{"compound": "Al2Ga3P2Sb3", "space_group": "#8", "system": "(010) facet, 8.3 Å film", "method": "PET-OMat-S (machine-learned potential)", "surface energy [J/m²]": 0.54}
{"compound": "MgLa2Pt2Al3", "space_group": "Cm", "system": "(010) surface, 10.8 Å film", "method": "DFT-PBEsol", "surface energy [J/m²]": 1.32}
{"compound": "Ni5In3Sn2", "space_group": "Cmcm", "system": "(110) surface, 7.9 Å film", "method": "HISS", "remark": "doubtful: it includes the strain energy of another functional's geometry", "surface energy [J/m²]": 1.50}
{"compound": "Ag4Pt5", "space_group": "#139", "system": "(100) facet, 8.5 Å film", "method": "DFT-PBEsol", "surface energy [J/m²]": 1.95}
{"compound": "GaAl2P2Sb", "space_group": "Cm", "system": "(010) surface, 10.0 Å film", "method": "r2SCAN+SOC", "surface energy [J/m²]": 0.76}
{"compound": "AlCuNiTi", "space_group": "#216", "system": "(110) facet, 8.3 Å film", "method": "DFT (LDA)", "remark": "doubtful: it includes the strain energy of another functional's geometry", "surface energy [J/m²]": 2.19}
{"compound": "Pb5S2Se3", "space_group": "#71", "system": "(100) facet, 8.5 Å film", "method": "r2SCAN+SOC", "surface energy [J/m²]": 0.23}
{"compound": "AlGaAu2Ba", "space_group": "#129", "system": "(100) facet, 4.6 Å film", "method": "HISS", "remark": "doubtful: it includes the strain energy of another functional's geometry", "surface energy [J/m²]": 0.73}
{"compound": "MgScZr2", "space_group": "P4mm", "system": "(110) surface, 11.1 Å film", "method": "DFT (LDA)", "remark": "doubtful: it includes the strain energy of another functional's geometry", "surface energy [J/m²]": 1.45}
{"compound": "Ca4RhAu3", "space_group": "R-3m", "system": "(10-10) surface, 4.3 Å film", "method": "MACE-MPA-0 (machine-learned potential)", "surface energy [J/m²]": 0.64}
{"compound": "Cu2Pd5Sb", "space_group": "#139", "system": "(100) facet, 8.1 Å film", "method": "SevenNet-0 (machine-learned potential)", "surface energy [J/m²]": 1.14}
{"compound": "In2Y6C", "space_group": "#225", "system": "(111) facet, 22.4 Å film", "method": "r2SCAN+D3(BJ)-ATM+SOC", "remark": "doubtful: it includes the strain energy of another functional's geometry", "surface energy [J/m²]": 1.15}
{"compound": "Nb3Hf2C2N3", "space_group": "#12", "system": "(100) facet, 4.6 Å film", "method": "DFT (r2SCAN)", "surface energy [J/m²]": 3.81}
{"compound": "ZrCu2Sn", "space_group": "P63/mmc", "system": "(10-10) surface, 3.7 Å film", "method": "MACE-MPA-0 (machine-learned potential)", "surface energy [J/m²]": 1.50}
{"compound": "AlBaLiF6", "space_group": "#149", "system": "(11-20) facet, 7.7 Å film", "method": "DFT-PBEsol", "surface energy [J/m²]": 0.60}
{"compound": "RuLiO3", "space_group": "#62", "system": "(001) facet, 5.0 Å film", "method": "DFT (r2SCAN)", "surface energy [J/m²]": 1.28}